Computed values

Compound	Method	net spin moment [μB/atom]
beta-KFeSiO4	r2SCAN+U+rVV10	0.00